second intermediate in the aqueous cleavage of the Si-N bond of Si(NH2)3-NHSi(OH)3 (a cluster model of silicon nitride) by HF with H3O⁺, 3 further explicit waters, etchant at 1 mol/L, its parts already together, associative path; at this point: adduct by ωB97M-V/SMD//B3LYP-D4 => WBI(Si–N_leaving) 0.67, central Si atomic charge (IAO) 1.77 e, partial charge on the leaving nitrogen from intrinsic atomic orbital analysis -1.21 e
transition state 1 of the aqueous Si(NHSiH₃)₃-NH₂ + H₃PO₄ reaction (Si-N cleavage, silicon nitride cluster model), 3 further explicit waters, etchant at 1 mol/L, associative path; at this point: Si-O forms by ωB97M-V/SMD//B3LYP-D4 => WBI(Si–N_leaving) 0.52, central Si atomic charge (IAO) 1.76 e, partial charge on the leaving nitrogen from intrinsic atomic orbital analysis -0.77 e, Wiberg index for the partially formed Si-O bond 0.06
the third intermediate in the aqueous cleavage of the Si-N bond of SiF3-NHSiH3 (a cluster model of silicon nitride) by water (helped by F⁻), 3 further explicit waters, etchant at 1 mol/L, associative path; at this point: adduct by ωB97M-V/SMD//B3LYP-D4 => WBI(Si–N_leaving) 0.41, central Si atomic charge (IAO) 1.96 e, partial charge on the leaving nitrogen from intrinsic atomic orbital analysis -0.94 e, Wiberg index of the Si–O bond just formed 0.57
fourth transition state in the aqueous cleavage of the Si-N bond of SiF3-N(SiH3)2 (a cluster model of silicon nitride) by NH2OH (by its O), 3 further explicit waters, etchant at 1 mol/L, associative path; at this point: Si-N breaks by ωB97M-V/SMD//B3LYP-D4 => WBI(Si–N_leaving) 0.14, central Si atomic charge (IAO) 1.98 e, partial charge on the leaving nitrogen from intrinsic atomic orbital analysis -1.15 e
intermediate in the aqueous cleavage of the Si-N bond of SiH-NH at a corner of the cage Si4(NH)6, whose other corners bear H (a cluster model of silicon nitride) by OH⁻, 3 further explicit waters, etchant at 1 mol/L, associative path; at this point: adduct by ωB97M-V/SMD//B3LYP-D4 => WBI(Si–N_leaving) 0.54, central Si atomic charge (IAO) 1.45 e, partial charge on the leaving nitrogen from intrinsic atomic orbital analysis -1.15 e, Wiberg index of the Si–O bond just formed 0.51
third intermediate in the aqueous cleavage of the Si-N bond of SiF3-N(SiH3)2 (a cluster model of silicon nitride) by NH2O⁻, 3 further explicit waters, etchant at 1 mol/L, associative path; at this point: adduct by ωB97M-V/SMD//B3LYP-D4 => WBI(Si–N_leaving) 0.70, central Si atomic charge (IAO) 1.94 e, partial charge on the leaving nitrogen from intrinsic atomic orbital analysis -1.33 e, Wiberg index of the Si–O bond just formed 0.71
first transition state in the aqueous cleavage of the Si-N bond of Si(NH2)(OH)2-NHSiH3 (a cluster model of silicon nitride) by acid hydrolysis with H3O⁺, 3 further explicit waters, etchant at 1 mol/L, associative path; at this point: Si-O forms by ωB97M-V/SMD//B3LYP-D4 => WBI(Si–N_leaving) 0.82, central Si atomic charge (IAO) 1.87 e, partial charge on the leaving nitrogen from intrinsic atomic orbital analysis -1.20 e, Wiberg index for the partially formed Si-O bond 0.09
2nd Si-N scission intermediate (Si nitride model cluster: Si(NHSiH₃)₂(OH)-NHSiH₃, etching species: NH₂O⁻, solvent: water), 3 further explicit waters, etchant at 1 mol/L, associative path; at this point: adduct by ωB97M-V/SMD//B3LYP-D4 => WBI(Si–N_leaving) 0.43, central Si atomic charge (IAO) 1.73 e, partial charge on the leaving nitrogen from intrinsic atomic orbital analysis -0.95 e